Computed values

At the rev-vdW-DF2//r²SCAN+rVV10 level, adsorbed Si2H6 on 4H-SiC(0001):OH with every surface Si site bearing one OH (adsorbed as the whole molecule, 1.02 per square nanometre) (remark: not checked against measurements; an idealized termination) shows an adsorption energy (negative if bound) of -0.26 eV. At the ωB97M-V//r²SCAN+rVV10 level, B(OiPr)3 adsorbed on hydroxylated α-Al2O3(0001), with 15.3 bridging OH per nm² (adsorbed as the whole molecule, 0.73 per square nanometre) (remark: not checked against measurements) shows an adsorption energy (negative if bound) of -1.05 eV. At the optB88-vdW//rev-vdW-DF2 level, CH3* on PhEt-covered Mo(110) (1.7 PhEt nm⁻²) (1.75 nm² cell, PhEt: ethylbenzene) (remark: the same calculation in rev-vdW-DF2 missed its lab check on clean surfaces; the search may have missed a lower arrangement of the layer) shows an adsorption energy (negative if bound) of -2.51 eV. According to optB88-vdW//rev-vdW-DF2, Al(C2H5)Cl2* on Al/Sc-terminated Al3Sc(111) (remark: the same calculation in rev-vdW-DF2 missed its lab check) has an adsorption energy (negative if bound) of -1.86 eV and a formation energy (against Al(s), CH4(g), HCl(g) and H2(g)) of -2.86 eV. According to optB88-vdW//rev-vdW-DF2, C2H6 on O/Ru(0001) at an O precoverage of 11.8 atoms/nm² (slab area 1.02 × 10⁻¹⁴ cm² per cell) (remark: the same calculation in rev-vdW-DF2 missed its lab check on clean surfaces) has an adsorption energy (negative if bound) of -0.32 eV and a change in adsorption energy from the clean surface (positive if weaker) of -0.01 eV. According to r²SCAN+rVV10, OH on a Si(100)-(2×1) slab whose dimer atoms each carry one F (adsorbed as the whole molecule, 0.85 per square nanometre) (remark: not checked against measurements; at best metastable, as a reacted form is lower in r2SCAN+rVV10; a bond of the surface opens) has an adsorption energy (negative if bound) of -3.07 eV. According to RPBE-D3//r²SCAN+rVV10, SiH4 adsorbed on bare C(100)-(2×1), symmetric-dimer reconstruction (adsorbed as the whole molecule, 0.99 per square nanometre) (remark: the same calculation in r2SCAN+rVV10 missed its lab check; at best metastable, as a reacted form is lower in r2SCAN+rVV10) has an adsorption energy (negative if bound) of -0.17 eV. According to rev-vdW-DF2//r²SCAN+rVV10, CH4 adsorbed on the clean β-Si3N4(0001) surface (adsorbed as the whole molecule, 0.67 per square nanometre) (remark: not checked against measurements; the surface is metastable, as it has a lower form; at best metastable, as a reacted form is lower in r2SCAN+rVV10) has an adsorption energy (negative if bound) of -0.29 eV. At the rev-vdW-DF2//r²SCAN+rVV10 level, HF adsorbed on a bare GaSb(110) slab (adsorbed as the whole molecule, 0.63 per square nanometre) (remark: the same calculation in r2SCAN+rVV10 missed its lab check) shows an adsorption energy (negative if bound) of -0.37 eV. At the rev-vdW-DF2 level, NMe3 adsorbed on W(110), with half a layer of O in threefold hollows (2×1) (adsorbed as the whole molecule, 0.88 per square nanometre) (remark: not checked against measurements) shows an adsorption energy (negative if bound) of -0.85 eV. At the r²SCAN+rVV10 level, AlMe2Cl adsorbed on bare NiAl(110) (coverage 1.08 per nm², intact) (remark: this method missed its lab check; counts from the monomer, though the vapour can be largely dimers) shows an adsorption energy (negative if bound) of -1.27 eV. At the r²SCAN+rVV10 level, Si2Cl6 on an a-SiO2 surface with an OH density of 4.1 nm⁻² (adsorbed as the whole molecule, 0.69 per square nanometre) (remark: this method missed its lab check; one small patch, and a learned potential made the glass; the surface is metastable, as it has a lower form) shows an adsorption energy (negative if bound) of -0.78 eV. At the RPBE-D3//r²SCAN+rVV10 level, C2H6 adsorbed on a free monolayer of MoS2 (coverage 0.72 per nm², intact) (remark: not checked against measurements) shows an adsorption energy (negative if bound) of -0.24 eV. At the HSE06-D3//r²SCAN+rVV10 level, CF3 on an a-HfO2 surface with an OH density of 6.7 nm⁻² (adsorbed as the whole molecule, 0.84 per square nanometre) (remark: not checked against measurements; one small patch, and a learned potential made the glass) shows an adsorption energy (negative if bound) of -0.56 eV. According to r²SCAN+rVV10//rev-vdW-DF2, HCHO* on Co/Si-terminated CoSi(100) (remark: the same calculation in rev-vdW-DF2 missed its lab check; the slab's lower magnetic state isn't used) has an adsorption energy (negative if bound) of -1.71 eV and a formation energy (against CH4(g), H2O(g) and H2(g)) of 0.90 eV. At the r²SCAN+rVV10//rev-vdW-DF2 level, ZrCl3 adsorbed on Si-terminated ZrSi2(021) (axes c < a < b) (remark: the same calculation in rev-vdW-DF2 missed its lab check) shows an adsorption energy (negative if bound) of -3.46 eV and a formation energy (against Zr(s), HCl(g) and H2(g)) of -6.49 eV. According to ωB97M-V//r²SCAN+rVV10, adsorbed NH on the Si0.5Ge0.5(100)-2×1 surface with singly H-terminated dimers (one H per dimer atom) (adsorbed as the whole molecule, 0.82 per square nanometre) (remark: not checked against measurements; one random arrangement of the alloy; at best metastable, as a reacted form is lower in r2SCAN+rVV10; a bond of the surface opens) has an adsorption energy (negative if bound) of -2.79 eV. According to vdW-DF2, the H2Se/NiSi(010) adsorption system, bare substrate, Pnma axes with b < a and b < c (adsorbed as the whole molecule, 0.89 per square nanometre) (remark: not checked against measurements; the thin slab distorts; the surface is metastable, as it has a lower form; at best metastable, as a reacted form is lower in r2SCAN+rVV10) has an adsorption energy (negative if bound) of -0.36 eV. At the RPBE-D3//r²SCAN+rVV10 level, AlCl3 on the bare (001) surface of anatase TiO2 (adsorbed as the whole molecule, 0.78 per square nanometre) (remark: not checked against measurements; partly dissociated, with a bond stretched by over 18%; the real surface's reconstruction is left out; counts from the monomer, though the vapour can be largely dimers; a bond of the surface opens) shows an adsorption energy (negative if bound) of -3.70 eV. At the RPBE//rev-vdW-DF2 level, Al(C2H5)F2* on Al/Co-terminated CoAl(110) (remark: the same calculation in rev-vdW-DF2 missed its lab check) shows an adsorption energy (negative if bound) of -0.92 eV and a formation energy (against Al(s), CH4(g), HF(g) and H2(g)) of -1.87 eV. According to RPBE-D3//r²SCAN+rVV10, SiH3(NMe2) adsorbed on hydroxylated β-Ga2O3(010), with 5.8 terminal OH and 5.8 bridging OH per nm² (adsorbed as the whole molecule, 0.73 per square nanometre) (remark: not checked against measurements) has an adsorption energy (negative if bound) of -0.67 eV. According to HSE06-D3//r²SCAN+rVV10, CF4 adsorbed on fluorinated monoclinic ZrO2(-111), with 18.0 F per nm² (coverage 0.75 per nm², intact) (remark: not checked against measurements; the surface is metastable, as it has a lower form) has an adsorption energy (negative if bound) of -0.20 eV. According to optB88-vdW//rev-vdW-DF2, CH2CHCHCH2(ads) on Si-terminated MoSi2(112), tetragonal phase (remark: the same calculation in rev-vdW-DF2 missed its lab check) has an adsorption energy (negative if bound) of -2.27 eV and a formation energy (against CH4(g) and H2(g)) of 2.43 eV. At the r²SCAN+rVV10 level, atomic F adsorbed on bare tetragonal W2N(001), of the β-Mo2N type (θ = 0.68 nm⁻²) (remark: this method missed its lab check; the clean slab may have lower forms; the surface is metastable, as it has a lower form; a bond of the surface opens) shows an adsorption energy (negative if bound) of -5.49 eV and an adsorption energy (against half a free F2 molecule) of -4.63 eV.